Calculated properties

GGA-PBEsol gives LaRhPF (P4/nmm) a calculated band gap Eg of 0.00 eV.
vdW-DF2 predicts that a (110) film of MnFe3PtPd (approximately 8 Å thick, indexed in the unit cell of the ordered structure) (remark: doubtful) has a calculated band gap Eg of 0.00 eV.
DFT-LDA predicts that monoclinic ScBiGa4Al2N8 (Pm, no. 6) has a calculated band gap Eg of 0.34 eV.
HSE06 hybrid DFT gives the tetragonal Hf4MoGe3 (101) surface (I4/mcm, no. 140) (thickness t = 4.7 Å) a calculated band gap Eg of 0.00 eV.
HSE06 hybrid DFT gives a (101) film of MgZr2Au3 (about 12 Å thick ({301} on the underlying tetragonal axes), with Ag for the outermost Au) a calculated band gap Eg of 0.00 eV.
SCAN+rVV10 gives the tetragonal GaAl4As4Sb (100) surface (I-4m2, no. 119) (thickness t = 6.1 Å) (remark: doubtful: the gap is so narrow that the bands may be crossed or inverted) a calculated band gap Eg of 0.09 eV.
HSE06 hybrid DFT predicts that the (100) surface of IrAu2Zn5 (I4/mmm) (10.0 Å film) has a calculated band gap Eg of 0.00 eV.
HSE06 hybrid DFT gives tetragonal Zn4SSeTe2 (I-42m, no. 121) a calculated band gap Eg of 2.00 eV.
HSE06 hybrid DFT predicts that Hf2ZnAl3 (R-3m) has a calculated band gap Eg of 0.00 eV.
DFT-LDA predicts that the (100) surface of Au3GaSn (P21/m) (10.9 Å film) has a calculated band gap Eg of 0.00 eV.
HSE12s gives tetragonal CoPdNi2 (P4/mmm, no. 123) a calculated band gap Eg of 0.00 eV.
r2SCAN meta-GGA predicts that the tetragonal SrPt4Ga2 (001) surface (P4_2/mnm, no. 136) (thickness t = 10.0 Å) has a calculated band gap Eg of 0.00 eV.
HSE06 hybrid DFT gives tetragonal ZnAlGaSiAs4 (I-4, no. 82) a calculated band gap Eg of 1.93 eV.
HLE16 gives tetragonal Tl2ZnF4 (I4/mmm, no. 139) a calculated band gap Eg of 5.72 eV.
HSE06 hybrid DFT gives the orthorhombic Zr3RhN (110) surface (Cmcm, no. 63) (thickness t = 9.4 Å) a calculated band gap Eg of 0.00 eV.
OFR2 gives monoclinic Ag2TeSO6 (Cm, no. 8) a calculated band gap Eg of 0.00 eV.